DFT results

MgO (magnesia), Fe_Mg center, charge 0, spin 2, about C2h symmetry, nucleus: Mg with 6 O at 2.09 to 2.10 Å, 4.22 Å from the atom with the most spin, mean of 2 alike
functional: DFT-HSE06
remark: the isotropic part lacks core polarization
principal ²⁵Mg hyperfine value (smallest in size): -0.33 MHz
principal ²⁵Mg hyperfine value (middle in size): -0.34 MHz
principal ²⁵Mg hyperfine value (largest in size): -0.62 MHz